Calculated properties

crystal  space group  system  functional  remark  E_surf [J/m^2]
(100)-oriented TiRhPtAu surface  I-4m2  t_film = 9.9 Å  PET-MAD-S 1.6 (machine-learned potential)  -  2.13
(11-20)-oriented BaPtZn surface  P6_3/mmc  t_film = 8.8 Å  HSE  doubtful: it includes the strain energy of another functional's geometry  0.65
(010)-oriented Pd5Au surface  C2/m  t_film = 8.3 Å  r²SCAN  -  1.75
(001)-oriented MnAlSi surface  P4/nmm  t_film = 17.1 Å  DFT-LDA  doubtful: it includes the strain energy of another functional's geometry  1.88
(11-20)-oriented In3Al2P3Sb2 surface  R3m  t_film = 4.2 Å  r²SCAN  -  0.47
(110)-oriented AuAg5 surface  P4/mmm  t_film = 8.1 Å  r²SCAN  -  1.04
(100)-oriented GaAl4P2As3 surface  I-4m2  t_film = 7.9 Å  GGA-PBEsol  -  0.85
Sc3S2  R-3c  (0001) surface, 8.8 Å film  mBEEF  doubtful: it includes the strain energy of another functional's geometry  1.15
(010)-oriented Tl3Cd2I7 surface  Pbam  t_film = 14.7 Å  r²SCAN  doubtful: it includes the strain energy of another functional's geometry  0.10
(110)-oriented Fr2PdH6 surface  Fm-3m  t_film = 6.4 Å  PET-MAD-S 1.6 (machine-learned potential)  -  0.14
Zr2S3  C2/m  (010) surface, 5.4 Å film  BEEF-vdW  doubtful: it includes the strain energy of another functional's geometry  0.64
(101)-oriented Ti4MoN4 surface  I4/m  t_film = 10.7 Å  HSE  doubtful: it includes the strain energy of another functional's geometry  2.70
Sr2Au3Ag  Cm  (010) surface, 9.4 Å film  MACE-MPA-0 (machine-learned potential)  -  0.62
(11-20)-oriented La6Ag2Zn surface  P-3m1  t_film = 10.9 Å  HSE  doubtful: it includes the strain energy of another functional's geometry  0.69
(100)-oriented HfNiGe surface  Pnma  t_film = 12.9 Å  r²SCAN  -  2.41
(100)-oriented Y5AsSb4 surface  I4/mmm  t_film = 4.3 Å  GGA-PBEsol  -  1.03